First-principles data

rev-vdW-DF2 predicts that a single Ir_Mo defect on a site 2.3 Å under the stepped (321) surface of Mo has a signed vertical distance of Ir above the clean slab's top atoms of -2.36 Å, an off-centre displacement of the iridium atom of 0.04 Å, a distance between Ir and the closest Mo atom of 2.66 Å, a Bader charge on Ir of -1.08 e and a max. host atom displacement of 0.12 Å.